{"formula": "GaAl6As7", "sg": "R3", "case": "neutral As vacancy (site 2 of 3), 56-atom cell", "xc": "HSE06", "mean outward displacement of first-shell atoms from the defect site [angstrom]": -0.217, "greatest distance moved by any host atom [angstrom]": 0.242}
{"formula": "Pb6S5Se", "sg": "P-3m1, no. 164", "case": "point defect V_Pb⁰ (site 3 of 3), 36-atom cell", "xc": "r2SCAN", "mean outward displacement of first-shell atoms from the defect site [angstrom]": 0.100, "greatest distance moved by any host atom [angstrom]": 0.152}
{"formula": "Pt5In2", "sg": "Cccm, no. 66", "case": "point defect In_Pt⁰ (site 1 of 3), 28-atom cell", "xc": "r2SCAN", "mean outward displacement of first-shell atoms from the defect site [angstrom]": 0.024, "greatest distance moved by any host atom [angstrom]": 0.141}
{"formula": "AgCuHgSnTe4", "sg": "I-4, no. 82", "case": "point defect Hg_Cu⁰, 32-atom cell", "xc": "r2SCAN", "mean outward displacement of first-shell atoms from the defect site [angstrom]": 0.243, "greatest distance moved by any host atom [angstrom]": 0.251}
{"formula": "SrBe2PAs", "sg": "I4mm, no. 107", "case": "point defect V_Be⁰, 25-atom cell", "xc": "r2SCAN", "mean outward displacement of first-shell atoms from the defect site [angstrom]": 0.034, "greatest distance moved by any host atom [angstrom]": 0.121}
{"formula": "In4TeSe2S", "sg": "Pm, no. 6", "case": "point defect In_Te⁰ (site 1 of 2), 32-atom cell", "xc": "r²SCAN+D3(BJ)", "mean outward displacement of first-shell atoms from the defect site [angstrom]": 0.153, "greatest distance moved by any host atom [angstrom]": 1.595}
{"formula": "Pt2S2SeTe", "sg": "P2/m, no. 10", "case": "point defect V_Te⁰, 24-atom cell", "xc": "r²SCAN+rVV10", "mean outward displacement of first-shell atoms from the defect site [angstrom]": 0.018, "greatest distance moved by any host atom [angstrom]": 0.062}
{"formula": "MgPt2Si2", "sg": "C2/m, no. 12", "case": "point defect Pt_Mg⁰, 30-atom cell", "xc": "r2SCAN", "mean outward displacement of first-shell atoms from the defect site [angstrom]": 0.001, "greatest distance moved by any host atom [angstrom]": 0.125}
{"formula": "KLaIn2Cl6", "sg": "R3, no. 146", "case": "point defect V_Cl⁰ (site 1 of 2), 30-atom cell", "xc": "HSE06", "mean outward displacement of first-shell atoms from the defect site [angstrom]": -0.311, "greatest distance moved by any host atom [angstrom]": 0.878}
{"formula": "Zr5Pb3As", "sg": "P63/mcm", "case": "neutral Pb vacancy, 36-atom cell", "xc": "r2SCAN", "mean outward displacement of first-shell atoms from the defect site [angstrom]": -0.028, "greatest distance moved by any host atom [angstrom]": 0.087}
{"formula": "Sc10Ge3Te3", "sg": "P-62m, no. 189", "case": "point defect Sc_Te⁰, 32-atom cell", "xc": "r2SCAN", "remark": "doubtful: the result may have an error that comes from the set-up or the analysis", "mean outward displacement of first-shell atoms from the defect site [angstrom]": -0.039}
{"formula": "In6P3As2Sb", "sg": "P1, no. 1", "case": "point defect Sb_P⁰ (site 3 of 3), 36-atom cell", "xc": "r2SCAN", "mean outward displacement of first-shell atoms from the defect site [angstrom]": 0.201, "greatest distance moved by any host atom [angstrom]": 0.207}
{"formula": "Ru2Ni5Ge2Si2", "sg": "P3m1, no. 156", "case": "point defect Ru_Si⁰ (11-fold site), 33-atom cell", "xc": "r2SCAN", "mean outward displacement of first-shell atoms from the defect site [angstrom]": 0.058, "greatest distance moved by any host atom [angstrom]": 0.602}
{"formula": "AgCuS6", "sg": "P-1, no. 2", "case": "point defect V_S⁰ (next to 2 Cu and 1 S), 32-atom cell", "xc": "r²SCAN+D3(BJ)", "mean outward displacement of first-shell atoms from the defect site [angstrom]": -0.650, "greatest distance moved by any host atom [angstrom]": 1.672}
{"formula": "NaLa2TaO6", "sg": "R3, no. 146", "case": "point defect Na_La⁰ (site 1 of 2), 30-atom cell", "xc": "r2SCAN", "remark": "doubtful: the cell, or its vacuum, may be too small for this result", "mean outward displacement of first-shell atoms from the defect site [angstrom]": 0.092, "greatest distance moved by any host atom [angstrom]": 0.751}
{"formula": "Sc2Ti2BiSb", "sg": "I4mm, no. 107", "case": "point defect Sb_Ti⁰, 30-atom cell", "xc": "r2SCAN", "mean outward displacement of first-shell atoms from the defect site [angstrom]": 0.025, "greatest distance moved by any host atom [angstrom]": 0.206}
{"formula": "MnFe3Ni8", "sg": "F222, no. 22", "case": "point defect V_Fe⁰ (next to 2 Mn and 10 Ni), 36-atom cell", "xc": "PBEsol", "mean outward displacement of first-shell atoms from the defect site [angstrom]": -0.026, "greatest distance moved by any host atom [angstrom]": 0.165}
{"formula": "Sc2Pt2In", "sg": "P4/mbm", "case": "neutral In-on-Sc antisite, 30-atom cell", "xc": "r2SCAN", "mean outward displacement of first-shell atoms from the defect site [angstrom]": 0.018, "greatest distance moved by any host atom [angstrom]": 0.131}
{"formula": "N2H3I3", "sg": "P21/m, no. 11", "case": "point defect V_H⁰ (site 1 of 2), 32-atom cell", "xc": "HSE06+D3", "mean outward displacement of first-shell atoms from the defect site [angstrom]": 0.094, "greatest distance moved by any host atom [angstrom]": 0.677}
{"formula": "Y6In2CO", "sg": "Fm-3m, no. 225", "case": "point defect V_Y⁰, 30-atom cell", "xc": "r2SCAN", "mean outward displacement of first-shell atoms from the defect site [angstrom]": 0.124, "greatest distance moved by any host atom [angstrom]": 0.196}
{"formula": "GdCu2O4", "sg": "I41/a, no. 88", "case": "point defect V_Gd⁰, 28-atom cell", "xc": "PBEsol", "mean outward displacement of first-shell atoms from the defect site [angstrom]": 0.184, "greatest distance moved by any host atom [angstrom]": 0.223}
{"formula": "Mg2CdZnTe4", "sg": "Amm2, no. 38", "case": "point defect Cd_Zn⁰, 48-atom cell", "xc": "HSE06", "mean outward displacement of first-shell atoms from the defect site [angstrom]": 0.143, "greatest distance moved by any host atom [angstrom]": 0.146}
{"formula": "Sr2Au6Zn3", "sg": "R-3c, no. 167", "case": "point defect V_Zn⁰, 44-atom cell", "xc": "r2SCAN", "mean outward displacement of first-shell atoms from the defect site [angstrom]": -0.048, "greatest distance moved by any host atom [angstrom]": 0.087}
{"formula": "B3N2P", "sg": "C222, no. 21", "case": "point defect N_P⁰, 24-atom cell", "xc": "r2SCAN", "mean outward displacement of first-shell atoms from the defect site [angstrom]": -0.197, "greatest distance moved by any host atom [angstrom]": 0.232}
{"formula": "HfTiGe2O8", "sg": "Imm2", "case": "neutral O vacancy (site 1 of 4), 24-atom cell", "xc": "HSE06", "mean outward displacement of first-shell atoms from the defect site [angstrom]": 0.013, "greatest distance moved by any host atom [angstrom]": 0.279}
{"formula": "In2TiO5", "sg": "Cmcm", "case": "neutral In vacancy, 48-atom cell", "xc": "HSE06", "mean outward displacement of first-shell atoms from the defect site [angstrom]": 0.154, "greatest distance moved by any host atom [angstrom]": 0.418}
{"formula": "aluminum niobate (AlNbO4)", "sg": "F-43m, no. 216", "case": "point defect V_Al⁰, 24-atom cell", "xc": "r2SCAN", "mean outward displacement of first-shell atoms from the defect site [angstrom]": -0.029, "greatest distance moved by any host atom [angstrom]": 0.036}
{"formula": "Ga4Se3S", "sg": "C2/m", "case": "neutral Se-on-Ga antisite (site 4 of 4), 32-atom cell", "xc": "r²SCAN+D3(BJ)", "mean outward displacement of first-shell atoms from the defect site [angstrom]": 0.228, "greatest distance moved by any host atom [angstrom]": 0.869}
{"formula": "YGe2TaO8", "sg": "I-4m2, no. 119", "case": "point defect V_Ge⁰ (site 2 of 2), 36-atom cell", "xc": "r2SCAN", "mean outward displacement of first-shell atoms from the defect site [angstrom]": -0.272, "greatest distance moved by any host atom [angstrom]": 0.546}
{"formula": "La8Ge5Bi", "sg": "I-4, no. 82", "case": "point defect V_La⁰ (10-fold site), 28-atom cell", "xc": "r2SCAN", "mean outward displacement of first-shell atoms from the defect site [angstrom]": -0.012, "greatest distance moved by any host atom [angstrom]": 0.434}
{"formula": "LaRhSi2", "sg": "P21/m", "case": "neutral La vacancy, 32-atom cell", "xc": "r2SCAN", "mean outward displacement of first-shell atoms from the defect site [angstrom]": -0.026, "greatest distance moved by any host atom [angstrom]": 0.187}
{"formula": "CsNa2SbSe4", "sg": "I-42m, no. 121", "case": "point defect Sb_Na⁰, 32-atom cell", "xc": "r2SCAN", "mean outward displacement of first-shell atoms from the defect site [angstrom]": -0.028, "greatest distance moved by any host atom [angstrom]": 0.312}